Q: What does harmonic transition-state theory on optB88-vdW//rev-vdW-DF2 give for the splitting of Al(C2H5)2F* into Al(C2H5)F* and C2H5* on the Ni2Al3(10-11) surface with aluminum as the outermost layer (remark: the same calculation in rev-vdW-DF2 missed its lab check on barriers)?
A: The base-10 logarithm of the forward reaction rate constant in s⁻¹ at 200 °C is 8.2, the base-10 logarithm of the forward reaction rate constant in s⁻¹ at 300 °C is 8.8, the base-10 logarithm of the forward reaction rate constant in s⁻¹ at 400 °C is 9.3, the log10 of the backward rate constant in site⁻¹ s⁻¹ at 300 °C and unit coverages is 7.0 and the log₁₀ of the surface reaction probability per collision from the gas phase at 300 °C is 0.0.

Task: estimate the r²SCAN+rVV10 result for the etch step (*O)ZrF3 + H2O(g) → *OH + ZrF3(OH)(g) (H2O breaking the last Zr-O back bond; once the site has reacted with 2 HF; Zr in place of the reacting Si atom; the site also has a dative bond to *OH) on single-silanol-terminated (101) surface of α-cristobalite SiO2 with a hydroxyl density of 4.9 nm⁻² (computational cell spanning 1.63 nm² in the surface plane) (remark: not checked against measurements).
Answer: E_ads = E(surface + reactant) − E(surface) − E(reactant) -0.97 eV, overall reaction energy (isolated reactants to isolated products) 1.43 eV, reaction energy ΔE at the most favourable site found (isolated reactants to isolated products) 1.31 eV, final-state energy relative to the separated reactants (products still adsorbed) -0.35 eV and energy required to desorb the volatile reaction product 1.77 eV